- HF2⁻-induced splitting of Si(OSiH3)(OH)F-OSiH3 (SiO2 model cluster) at its Si–O bond under aqueous conditions, 3 extra explicit H2O, [etchant] = 1 M, associative pathway: r2SCAN-D4/SMD//B3LYP-D4 (remark: this method missed its lab check) relative Gibbs energy of the pre-reactive complex (25 °C, separated reactants as zero) 9.1 kJ mol⁻¹, G(TS1) − ΣG(isolated reactants) at 25 °C (Si–F bond formation and 2 H transfers) 24.7 kJ mol⁻¹, ΔG(INT) vs. separated reactants (adduct, 25 °C) 4.0 kJ mol⁻¹, ΔG‡ of the second TS (Si–O scission with H transfer, 25 °C) measured from the separated reactants 37.1 kJ mol⁻¹, ΔG of the product complex vs. separated reactants (25 °C) -6.2 kJ mol⁻¹
- Si-Ge cleavage by aqueous HF/HCl in a Si(GeH3)(OH)2-GeH3 cluster representing SiGe, reactants plus 3 explicit H2O, preformed etchant complex conc. 1 M, associative mechanism: LC-ωPBE-D3(BJ)/SMD//B3LYP-D4 (remark: this method missed its lab check) relative Gibbs energy of the pre-reactive complex (25 °C, separated reactants as zero) 19.6 kJ mol⁻¹, free energy of TS1 (Si–F formation with H transfer) relative to the isolated reactants at 25 °C 74.0 kJ mol⁻¹, Gibbs free energy of the first intermediate (adduct) relative to the separated reactants at 25 °C 69.2 kJ mol⁻¹, Gibbs energy of the Si–Ge cleavage transition state (TS2) at 25 °C measured from the reactants at infinite separation 93.9 kJ mol⁻¹, Gibbs free energy change at 25 °C from the separated reactants to the second intermediate, with the bond broken and a new group bonded to the central atom 80.9 kJ mol⁻¹, ΔG of the product complex vs. separated reactants (25 °C) -87.5 kJ mol⁻¹
- Si-O bond cleavage in SiH3-OH by HF2⁻ in aqueous solution, 3 extra explicit H2O, [etchant] = 1 M, associative pathway: LC-ωPBE-D3(BJ)/SMD//B3LYP-D4 (remark: this method missed its lab check) relative Gibbs energy of the pre-reactive complex (25 °C, separated reactants as zero) 20.7 kJ mol⁻¹, G(TS1) − ΣG(isolated reactants) at 25 °C (Si–F bond formation and 2 H transfers) 61.5 kJ mol⁻¹, Gibbs free energy of the first intermediate (adduct) relative to the separated reactants at 25 °C 29.5 kJ mol⁻¹, ΔG(TS2, 2 H transfers) vs. separated reactants at 25 °C 35.4 kJ mol⁻¹, ΔG(IM2) relative to isolated reactants (adduct, T = 25 °C) 16.2 kJ mol⁻¹, ΔG of the product complex vs. separated reactants (25 °C) -4.6 kJ mol⁻¹
- aqueous Zr–N bond cleavage by HF and H3O⁺ in the Zr(OH)3-NHZr(OH)3 cluster model of an oxidized zirconium nitride surface, via initial addition of the incoming ligand to the metal, 1 M etchant as a preformed complex, 3 added explicit waters: PBE0-D3(BJ)/SMD//B3LYP-D4 (remark: this method missed its lab check; includes the metal's uptake of water; the metal may hold too few waters; forms with a further bridge, which can be much lower, were left out) relative Gibbs energy of the pre-reactive complex (25 °C, separated reactants as zero) -156.6 kJ mol⁻¹, ΔG of TS1 for Zr-F bond formation at 25 °C with respect to the separate reactants -136.7 kJ mol⁻¹, free energy at 25 °C of the intermediate with the bond unbroken and a new non-aqua ligand on the metal centre, relative to the isolated reactants -199.3 kJ mol⁻¹, ΔG of the product complex vs. separated reactants (25 °C) -255.6 kJ mol⁻¹
- Zn-O bond cleavage in Zn(OH)(H2O)2-OGa(OH)2(H2O) (a cluster model for In, Ga, Zn or Sn oxides such as IGZO or ITO) by aqueous H3PO4, plus 3 explicit H2O, etchant conc. 1 M, route beginning with attachment of the incoming group to the metal: LC-ωPBE-D3(BJ)/SMD//B3LYP-D4 (remark: this method missed its lab check; includes the metal's uptake of water; the metal may hold too few waters; forms with a further bridge, which can be much lower, were left out) relative Gibbs energy of the pre-reactive complex (25 °C, separated reactants as zero) -39.7 kJ mol⁻¹, ΔG of TS1 for Zn-O bond formation at 25 °C with respect to the separate reactants -31.4 kJ mol⁻¹, free energy at 25 °C of the intermediate with the bond unbroken and a new non-aqua ligand on the metal centre, relative to the isolated reactants -59.2 kJ mol⁻¹, Gibbs energy of the Zn–O cleavage transition state (TS2) at 25 °C measured from the reactants at infinite separation -46.6 kJ mol⁻¹, ΔG of the product complex vs. separated reactants (25 °C) -49.8 kJ mol⁻¹
- aqueous-phase reaction of OH⁻ with SiH2(OH)-SiH3 (Si cluster model) that breaks the Si-Si bond, 3 extra explicit H2O, [etchant] = 1 M, associative pathway: DLPNO-CCSD(T)/CBS//B3LYP-D4 plus ωB97M-V/SMD solvation (remark: this method missed its lab check) relative Gibbs energy of the pre-reactive complex (25 °C, separated reactants as zero) -12.0 kJ mol⁻¹, ΔG of TS1 for Si-O bond formation at 25 °C with respect to the separate reactants 46.5 kJ mol⁻¹, Gibbs free energy of the first intermediate (adduct) relative to the separated reactants at 25 °C 16.9 kJ mol⁻¹, free energy of the second transition state (Si–Si bond breaking) with respect to the isolated reactants at 25 °C 23.9 kJ mol⁻¹, Gibbs free energy change at 25 °C from the separated reactants to the second intermediate, with the bond broken and a new group bonded to the central atom -7.2 kJ mol⁻¹, Gibbs free energy change at 25 °C from the isolated reactants to the third transition state (transfer of hydrogen) -3.5 kJ mol⁻¹
- Si–H bond oxidation in SiF3-H by aqueous peracetic acid (PAA), 1 M etchant, +3 explicit H2O, multi-step oxidation: r2SCAN-D4/SMD//B3LYP-D4 (remark: this method missed its lab check) relative Gibbs energy of the pre-reactive complex (25 °C, separated reactants as zero) 26.7 kJ mol⁻¹, free energy of TS1 (Si–O formation with H transfer) relative to the isolated reactants at 25 °C 24.2 kJ mol⁻¹, ΔG(INT) vs. separated reactants (adduct, 25 °C) 7.7 kJ mol⁻¹, relative Gibbs energy of TS2 at 25 °C (forming H-O, breaking Si-H and O-O, transferring H, separated reactants = 0) 13.2 kJ mol⁻¹, ΔG of the product complex vs. separated reactants (25 °C) -434.7 kJ mol⁻¹
- Hf silicate Hf-O bond cleavage by H3PO4 (HfF3-OSi(OH)3 cluster, water as solvent), plus 3 explicit H2O, etchant conc. 1 M, route beginning with attachment of the incoming group to the metal: ωB97M-V/C-PCM//B3LYP-D4 (remark: this method missed its lab check; includes the metal's uptake of water; the metal may hold too few waters; forms with a further bridge, which can be much lower, were left out) relative Gibbs energy of the pre-reactive complex (25 °C, separated reactants as zero) -129.3 kJ mol⁻¹, free energy of intermediate 1 (bond not yet cleaved, new ligand other than water bound to the metal) at 25 °C with respect to the separated reactants -70.5 kJ mol⁻¹, Gibbs free energy of the second intermediate (bond intact, new non-water ligand on the metal) relative to the separated reactants at 25 °C -149.3 kJ mol⁻¹, Gibbs free energy change at 25 °C from the isolated reactants to the third transition state (transfer of hydrogen) -116.6 kJ mol⁻¹, G(INT3) − G(separated reactants) at 25 °C with the bond intact and a new non-water group bound to the metal -126.4 kJ mol⁻¹, ΔG of the product complex vs. separated reactants (25 °C) -133.2 kJ mol⁻¹